Simulation summary

r2SCAN+rVV10 predicts that polar orthorhombic (Pca21) ZrO₂ with Ti on 6.25% of the cation sites ((001) film, +3% epitaxial strain, one Zr₃₀Ti₂O₆₄ SQS supercell) has a CN_eff(Ti) of 5.2, an average bond length lav of Ti of 1.966 Å, a CN_eff(Zr) of 6.2, an average bond length lav of Zr of 2.145 Å, a CN_eff(O) of 3.1 and an average bond length lav of O of 2.132 Å.